Calculated properties

compound	case	theory	remark	result
sapphire (Al2O3)	chlorine-for-oxygen substitution next to a magnesium-for-aluminum substitution, charge 0, atom: Mg with 5 O at 1.87 to 2.21 Å and 1 Cl at 2.29 Å, part of the defect	PBEsol ΔSCF on r²SCAN geometries	such values missed their lab check, which had only other elements; the frozen core may make Mg's shifts 10 to 20% too large	Mg 2p core-level shift with respect to Mg_Al in the -1 charge state 0.72 eV
B1 MgO	lead-for-magnesium substitution, charge +2, atom: Mg with 6 O at 2.04 to 2.17 Å, 3.1 Å from the defect	r²SCAN ΔSCF	such values missed their lab check, which had only other elements; the frozen core may make Mg's shifts 10 to 20% too large	ΔBE(Mg 2p) vs. defect-free bulk 0.90 eV; Mg 2p initial-state CLS vs. defect-free bulk 0.92 eV; final-state relaxation contribution to the Mg 2p BE shift from the perfect-lattice value -0.02 eV